We ran r²SCAN on an H atom (neighbours Ga at 1.63 Å (which has 3 O), In at 1.94 Å (3 O); nearest O at 2.64 and 2.77 Å) at an O vacancy holding two H (charge 0; as two H on metals; the missing O was bonded to 2 In and 1 Ga; nearest metals In at 1.8 Å, Ga at 2.0 Å, In at 2.9 Å, Zn at 3.1 Å and In at 3.3 Å) in amorphous multicomponent oxide with In, Ga and Zn cations in a mole ratio of 3:1:1 (remark: such values missed their lab check, which had only other elements; a learned potential made the glass; includes a lasting rearrangement of the glass) and found that its ²H quadrupole coupling C_Q (eQV_zz/h) is 0.077 MHz and its quadrupolar asymmetry is 0.20.
When an H atom (neighbours Zn at 1.73 Å (which has 3 O), In at 1.82 Å (3 O); nearest O at 2.58 and 2.64 Å) at an O vacancy with two H 4.3 Å away (charge 0; as two H on metals; the missing O was bonded to 4 In; the metals nearest to the vacant site are In at 2.2 Å, In at 2.7 Å, In at 2.7 Å, In at 2.9 Å and Zn at 3.0 Å) in amorphous In-Zn-O with In:Zn = 1:2 is calculated with LAK on r2SCAN geometries (remark: such values missed their lab check, which had only other elements; a learned potential made the glass; includes a lasting rearrangement of the glass), the ²H quadrupole coupling C_Q (eQV_zz/h) is 0.053 MHz and the quadrupolar asymmetry is 0.63.